Simulation summary

4H-SiC (P63mc), Nb on Si's site, 4H polytype, quasi-cubic (k) Si site, neutral, 1 unpaired electron, 1e20 defects/cm³ by r2SCAN + T-matrix and Boltzmann transport (remark: this method missed its lab check; leaves out scattering by the defect's spin or reorientation; rough, as its electronic state depends on the k-points; the force constants are rough) -> κL (⊥ c, 300 K) 160 W/mK, lattice contribution to the thermal conductivity in the c direction at 300 K 140 W/mK
amorphous In-Zn oxide (In:Zn = 1:3), O atom (bonded to 3 Zn; to 4 Zn without the defect; 3.19 Å from the defect) at an O vacancy holding two H (charge 0; as two H on metals; the missing O was bonded to 4 Zn; nearest metals Zn at 1.7 Å, Zn at 2.0 Å, Zn at 2.5 Å, Zn at 3.1 Å and Zn at 3.4 Å) by DFT (r2SCAN) (remark: such values missed their lab check; a learned potential made the glass; includes a lasting rearrangement of the glass) -> ¹⁷O NMR quadrupolar coupling parameter C_Q 4.97 MHz, electric-field-gradient (EFG) asymmetry η 0.33
Hf_Ru substitutional defect in amorphous Ru₃₇Ta₃₇N₂₆, mean across local environments, one per site by RPBE on r2SCAN geometries (remark: not checked against measurements; a learned potential made the glass; some hops end in hardly any well; some hops differ from the host atom's; only 1 site gave a value; sites were chosen for an easy hop of the host's atom) -> vacancy-mechanism activation energy referenced to Ru self-diffusion, ΔEm − Eb with Eb positive for attraction -1.30 eV
orthorhombic Sb₂Se₃, K_Sb, Wyckoff 4c, CN = 6 (Se), d_avg = 2.95 Å, μi = μi(elemental phase) by hybrid DFT (HSE06) (remark: not checked against measurements) -> E_form (EF at midgap) -1.29 eV, most stable charge state with the Fermi level at midgap -2 e, formation energy in the 0 charge state with the Fermi level at the valence band maximum -0.76 eV, formation energy in the -2 charge state with the Fermi level at the valence band maximum 0.15 eV